Calculated properties

Formula & Symmetry & Method & Result \\
\hline
rhombohedral MnZr(BO$_{3}$)$_{2}$ & #148 & r2SCAN+U & phonon cutoff frequency 1373 cm⁻¹; highest long-wavelength LO phonon frequency ω$_{LO}$ 1373 cm⁻¹; average phonon frequency ⟨ω⟩ 516 cm⁻¹; Debye temperature from the mean phonon frequency 990 K; width of the widest forbidden frequency range between phonon bands 254 cm⁻¹; zero-point vibrational energy (ZPVE) 96.0 meV atom⁻¹ \\
quadruple perovskite Fe$_{4}$Cu$_{3}$TbO$_{12}$ & - & r2SCAN+U and PBEsol+U & band center of the strongest IR absorption 497 cm⁻¹; intensity of the strongest IR band 11640 km/mol; IR intensity summed over all modes 19369 km/mol; largest ω$_{LO}$ among the polar modes 610 cm⁻¹ \\